Q: What does r2SCAN give for La<sub>3</sub>CoSi<sub>3</sub>I [R3m]?
A: The magnetic moment is 0.0 μB/atom.

Task: estimate the r2SCAN+rVV10 result for Li<sub>2</sub>BiSbSe<sub>4</sub> [R-3m].
Answer: magnetic moment 0.0 μB/atom